Computed values

| Crystal | Symmetry | Functional | Magnetic moment per atom [μ_B/atom] |
|---|---|---|---|
| BaTa2O6 | Cmcm, #63 | r2SCAN | 0.00 |
| AcAgSe2 | P21/c | r2SCAN | 0.00 |
| Mg2Ni2Ge | C2/c, #15 | r2SCAN | 0.00 |
| LiNiTiO4 | Imma, #74 | r2SCAN+U | 0.14 |
| CuZnW2O8 | P1, #1 | r2SCAN | 0.00 |
| Al4SiC4 | Pnma, #62 | HSE06 | 0.00 |
| Sc2HfSe4 | Cmmm, #65 | r2SCAN+rVV10 | 0.00 |
| Na5Au10Ga16 | P63/m, #176 | r2SCAN | 0.00 |